Calculations on Hᵢ in SrLuCuSe₃ in Cmcm with r²SCAN+rVV10, against HSE06's band edges yield a defect donor level below the conduction band edge of 0.75 eV, an acceptor level position above Ev of 1.15 eV and a deepest defect transition level, from the nearer of the VBM and CBM of 0.75 eV.

Calculations on Hᵢ in Cs₂LiRhI₆ in P-3m1 with r²SCAN+rVV10, against HSE06's band edges yield a defect donor level below the conduction band edge of 1.05 eV, an acceptor level position above Ev of 0.95 eV and a deepest defect transition level, from the nearer of the VBM and CBM of 0.95 eV.

Calculations on N(O) in ZnPtV₂O₈ in C2/m with r²SCAN, against HSE06's band edges yield a defect donor level below the conduction band edge of 2.47 eV, an acceptor level position above Ev of 1.67 eV and a deepest defect transition level, from the nearer of the VBM and CBM of 1.67 eV.

Calculations on Be(B) in BiBO₃ (bismuth orthoborate) in P2₁/c with r²SCAN, against HSE06's band edges yield a defect donor level below the conduction band edge of 4.43 eV, a dopant's acceptor transition level relative to the VBM of 0.40 eV and a deepest defect transition level, from the nearer of the VBM and CBM of 0.40 eV.